First-principles data

## one F atom replacing one O atom in a-InGaZnO4 at a reduced density of 5.53 g/cm³, O site with Ga–O = 1.83 Å, Zn–O = 1.98, 2.49 Å and In–O = 2.16 Å before defect formation
r2SCAN meta-GGA results
remark: a learned potential made the glass; not checked against measurements; one site in one model; in a larger cell the conduction band may take its electrons
Ec − ε(−1/+1): -0.69 eV